First-principles data

## PtCuAl3 (P3m1)
r2SCAN+rVV10 results
top edge of the filled d states: -3.04 eV

## hexagonal CuGe (P63/mmc)
r2SCAN+rVV10 results
top edge of the filled d states: -2.77 eV